| compound | space group | system | functional | vacuum work function [eV] |
|---|---|---|---|---|
| Ti2Rh | I4/mmm | (001) surface, 4.8 Å film | vdW-DF-C09 | 3.08 |
| tetragonal Ag<sub>3</sub>Zr<sub>2</sub> | I4/mmm, #139 | (110) surface, 4.7 Å slab | HSE03 | 3.87 |
| Ag2Cu3Al2 | C2/m | (001) surface, 13.8 Å film | r2SCAN | 4.22 |
| cubic Pd<sub>2</sub>ZrMg | Fm-3m, #225 | (110) surface, 11.4 Å slab | r2SCAN+D3(BJ)-ATM | 3.88 |